Calculated properties

the study of doping limits (r2SCAN, against HSE06's band edges) predicts that Ga1 O6 Sc3 (Ia-3) has a p-type dopability limit above the valence band edge of 0.93 eV and an E<sub>CBM</sub> − E<sub>pin</sub> for n-type doping of 0.21 eV.
the study of doping limits (r2SCAN, against HSE06's band edges) gives La<sub>2</sub>W<sub>3</sub>O<sub>12</sub> (lanthanum(III) tungstate) (C2/c) a p-type dopability limit above the valence band edge of 2.30 eV.
the study of doping limits (r2SCAN, against HSE06's band edges) gives Sr5Ti2N6 (C2/c) a p-type dopability limit above the valence band edge of 0.87 eV.
the study of doping limits (r2SCAN, against HSE06's band edges) gives Cu2 Ge1 S2 Te2 Zn1 (C2) a p-type dopability limit above the valence band edge of -0.16 eV and an E<sub>CBM</sub> − E<sub>pin</sub> for n-type doping of 0.59 eV.
the study of doping limits (r2SCAN, against HSE06's band edges) gives Zn3GaO3N (P3m1) a p-type dopability limit above the valence band edge of 2.29 eV and an E<sub>CBM</sub> − E<sub>pin</sub> for n-type doping of -0.80 eV.
the study of doping limits (r2SCAN, against HSE06's band edges) predicts that DyNaO₈W₂ (P2/c, No. 13) has a p-type dopability limit above the valence band edge of 2.13 eV and an E<sub>CBM</sub> − E<sub>pin</sub> for n-type doping of 0.46 eV.
the study of doping limits (r2SCAN+rVV10, against HSE06's band edges) predicts that Ge1 Sc2 Te4 (C2/m) has a p-type dopability limit above the valence band edge of 0.58 eV, an E<sub>CBM</sub> − E<sub>pin</sub> for n-type doping of 0.94 eV and a max(n-type doping limit below CBM, p-type doping limit above VBM) of 0.94 eV.
the study of doping limits (r2SCAN, against HSE06's band edges) predicts that Bi1 O4 Sc1 (Cmmm) has a p-type dopability limit above the valence band edge of 1.32 eV and an E<sub>CBM</sub> − E<sub>pin</sub> for n-type doping of -0.53 eV.
the study of doping limits (r2SCAN+rVV10, against HSE06's band edges) gives Bi1 Br4 O4 Pr3 (P4mm) a p-type dopability limit above the valence band edge of 0.25 eV and an E<sub>CBM</sub> − E<sub>pin</sub> for n-type doping of 1.04 eV.
the study of doping limits (r2SCAN, against HSE06's band edges) predicts that powellite (calcium molybdenum oxide) has a p-type dopability limit above the valence band edge of 1.24 eV and an E<sub>CBM</sub> − E<sub>pin</sub> for n-type doping of -0.37 eV.
the study of doping limits (r2SCAN, against HSE06's band edges) predicts that Sr3P2 (R-3) has a p-type dopability limit above the valence band edge of 0.87 eV and an E<sub>CBM</sub> − E<sub>pin</sub> for n-type doping of -0.89 eV.
the study of doping limits (r2SCAN+rVV10, against HSE06's band edges) gives N2 O1 Ti2 (Cmc2<sub>1</sub>) a p-type dopability limit above the valence band edge of 2.02 eV and an E<sub>CBM</sub> − E<sub>pin</sub> for n-type doping of 0.08 eV.
the study of doping limits (r2SCAN+rVV10, against HSE06's band edges) gives Be1 Hg3 Te4 (I-42m) a p-type dopability limit above the valence band edge of -0.53 eV and an E<sub>CBM</sub> − E<sub>pin</sub> for n-type doping of 0.07 eV.
the study of doping limits (r2SCAN, against HSE06's band edges) gives ilmenite cadmium metastannate (R-3) a p-type dopability limit above the valence band edge of 1.79 eV and an E<sub>CBM</sub> − E<sub>pin</sub> for n-type doping of -1.46 eV.
the study of doping limits (r2SCAN, against HSE06's band edges) gives Ca4 O5 Zn1 (R-3m) a p-type dopability limit above the valence band edge of 0.94 eV and an E<sub>CBM</sub> − E<sub>pin</sub> for n-type doping of 1.106 eV.
the study of doping limits (r2SCAN+rVV10, against HSE06's band edges) predicts that Cd2 Mg1 Se3 (Cmc2<sub>1</sub>) has a p-type dopability limit above the valence band edge of 0.00 eV and an E<sub>CBM</sub> − E<sub>pin</sub> for n-type doping of -0.52 eV.